When the Cu_Ti defect in rutile (titanium dioxide) (charge -1, spin 1, about D2h symmetry, nucleus: Ti with 6 O at 1.92 to 2.04 Å, 3.52 Å from the atom with the most spin, mean of 4 alike) is calculated with HSE (remark: not checked against measurements), the quadrupole coupling constant eQV_zz/h for titanium-47 is -15.8 MHz and the nuclear quadrupole coupling asymmetry η is 0.06.
When the reaction Ir(acac)2* → Ir(acac)* + acac* on Al/Ir-terminated IrAl(110) (acac: acetylacetonate) is calculated with rev-vdW-DF2 (remark: this method puts whole depositions too far uphill), the surface reaction energy ΔE, each adsorbate in its own cell is -0.31 eV.